Simulation summary

Co(EtCp)2 adsorbed on α-cristobalite SiO2(101) with 4.9 single silanols per nm², not dissociated, surface concentration 0.61E14 cm-2; r2SCAN+rVV10; net Bader charge on the adsorbate 0.04 e; vacuum level shift on adsorption -0.13 eV; magnitude of the adsorbate's Hirshfeld spin moment 0.99 μB
Si(OEt)4 adsorbed on bare Si(100), with buckled dimers (p(2×2)), not dissociated, surface concentration 0.85E14 cm-2; r2SCAN+rVV10 (remark: at best metastable, as a reacted form is lower in r2SCAN+rVV10); net Bader charge on the adsorbate -0.14 e; vacuum level shift on adsorption -1.16 eV
SiMe3(NHSiMe3) adsorbed on β-Si3N4(0001) with 6.0 F and 6.0 NH per nm², coverage 0.67 per nm², intact; r2SCAN+rVV10; net Bader charge on the adsorbate 0.04 e; vacuum level shift on adsorption 0.04 eV
atomic N adsorbed on bare Pt(111), coverage 0.94 per nm²; r2SCAN+rVV10 (remark: the program warned about an electronic state); net Bader charge on the adsorbate -0.65 e; work function change on adsorption 0.01 eV; magnitude of the adsorbate's Hirshfeld spin moment 0.00 μB
adsorbed CH on Al-terminated Al$_3$Ti(110); rev-vdW-DF2; net Bader charge on the adsorbate -1.93 e; work function change on adsorption (one adsorbate per 1.4 nm²) -0.10 eV; highest harmonic wavenumber of the adsorbate 2986 cm-1
adsorbed OH on clean anatase-TiO$_2$(101), not dissociated, surface concentration 0.86E14 cm-2; r2SCAN+rVV10; net Bader charge on the adsorbate -0.16 e; vacuum level shift on adsorption -0.22 eV; magnitude of the adsorbate's Hirshfeld spin moment 0.69 μB
SiHI adsorbed on Si-terminated C54-TiSi2(111); rev-vdW-DF2; net Bader charge on the adsorbate -0.21 e; work function change on adsorption (one adsorbate per 1.36 nm²) 0.14 eV; highest harmonic wavenumber of the adsorbate 2096 cm-1
HfCp(NMe2)3 adsorbed on amorphous HfO2 with 6.7 OH per nm², not dissociated, surface concentration 0.84E14 cm-2; r2SCAN+rVV10 (remark: one small patch, and a learned potential made the glass; at best metastable, as a reacted form is lower in r2SCAN+rVV10; a bond of the surface opens); net Bader charge on the adsorbate 0.07 e; vacuum level shift on adsorption -0.22 eV
CH2C(O)CHC(CH2)O adsorbed on Rh(111) precovered with 3.0 I per nm², 1.01 nm² cell; rev-vdW-DF2; net Bader charge on the adsorbate -0.88 e; work function change on adsorption -0.03 eV; highest harmonic wavenumber of the adsorbate 3113 cm-1
COOH on Si-terminated tetragonal WSi$_2$(112); rev-vdW-DF2; net Bader charge on the adsorbate -0.86 e; work function change on adsorption (one adsorbate per 1.24 nm²) 0.12 eV; highest harmonic wavenumber of the adsorbate 2887 cm-1
atomic F adsorbed on bare zinc-blende ZnS(110), surface concentration 0.82E14 cm-2; r2SCAN+rVV10 (remark: a bond of the surface opens); net Bader charge on the adsorbate -0.80 e; vacuum level shift on adsorption -0.01 eV; magnitude of the adsorbate's Hirshfeld spin moment 0.00 μB
Ru(cyclo[C(C(CH3)2)CHCHC(CH3)CHCH])(chd) adsorbed on Ru(10-11), chd: 1,3-cyclohexadiene; rev-vdW-DF2; net Bader charge on the adsorbate -0.76 e; work function change on adsorption (one adsorbate per 1.59 nm²) -1.35 eV; highest harmonic wavenumber of the adsorbate 3063 cm-1
CH$_3$CHCH$_3$ on the (110) surface of tungsten; rev-vdW-DF2; net Bader charge on the adsorbate -0.46 e; work function change on adsorption (one adsorbate per 1.14 nm²) -0.55 eV; highest harmonic wavenumber of the adsorbate 3012 cm-1
MeSH adsorbed on bare Ir(111), not dissociated, surface concentration 0.98E14 cm-2; r2SCAN+rVV10; net Bader charge on the adsorbate 0.24 e; work function change on adsorption -1.05 eV
Zr(NMe2)4 adsorbed on fluorinated wurtzite ZnO(10-10), with 11.9 F per nm², not dissociated, surface concentration 0.50E14 cm-2; r2SCAN+rVV10 (remark: the surface is metastable, as it has a lower form; a bond of the surface opens); net Bader charge on the adsorbate 0.42 e; vacuum level shift on adsorption -1.48 eV
EtNH2 adsorbed on Si0.5Ge0.5(100)-(2×1), with one H on each dimer atom, not dissociated, surface concentration 0.82E14 cm-2; r2SCAN+rVV10 (remark: one random arrangement of the alloy); net Bader charge on the adsorbate -0.01 e; vacuum level shift on adsorption -0.24 eV
Ni(CH$_2$CHCH) adsorbed on the mixed aluminum/nickel-terminated (110) face of NiAl already covered with 6.4 Al(CH$_3$) species per square nanometer, 0.94 nm² surface supercell; rev-vdW-DF2 (remark: the layer rearranges into a higher form than its reference, and a lower one may exist; an adsorbed state may be short-lived); net Bader charge on the adsorbate -2.10 e; work function change on adsorption -0.04 eV; highest harmonic wavenumber of the adsorbate 3115 cm-1
Hf(OtBu)4 adsorbed on bare β-Mo2N(001), not dissociated, surface concentration 0.69E14 cm-2; r2SCAN+rVV10 (remark: the surface is metastable, as it has a lower form); net Bader charge on the adsorbate -0.93 e; work function change on adsorption -1.56 eV
CCNC(ads) on CoAl(110) with Al/Co termination; rev-vdW-DF2; net Bader charge on the adsorbate -1.61 e; work function change on adsorption (one adsorbate per 0.91 nm²) 0.34 eV; highest harmonic wavenumber of the adsorbate 1765 cm-1
CH2C(CH)CH2 adsorbed on Ru/Si-terminated CsCl-type RuSi(110); rev-vdW-DF2; net Bader charge on the adsorbate -1.00 e; work function change on adsorption (one adsorbate per 0.97 nm²) -0.55 eV; highest harmonic wavenumber of the adsorbate 3107 cm-1
atomic H surface species on the Si-terminated (10$\bar{1}$2) face of TaSi$_2$; rev-vdW-DF2; net Bader charge on the adsorbate -0.58 e; work function change on adsorption (one adsorbate per 1.53 nm²) -0.07 eV; highest harmonic wavenumber of the adsorbate 1371 cm-1
RuCp2 adsorbed on bare rutile SnO2(110), not dissociated, surface concentration 0.78E14 cm-2; r2SCAN+rVV10; net Bader charge on the adsorbate 0.22 e; vacuum level shift on adsorption -1.37 eV
C$_2$H$_5$ on the (110) surface of molybdenum; rev-vdW-DF2; net Bader charge on the adsorbate -0.49 e; work function change on adsorption (one adsorbate per 1.12 nm²) -0.55 eV; highest harmonic wavenumber of the adsorbate 3032 cm-1
Al(N(CH3)2)(CH3) adsorbed on Al/Sc-terminated Al3Sc(111); rev-vdW-DF2; net Bader charge on the adsorbate -0.01 e; work function change on adsorption (one adsorbate per 1.16 nm²) -0.34 eV; highest harmonic wavenumber of the adsorbate 3018 cm-1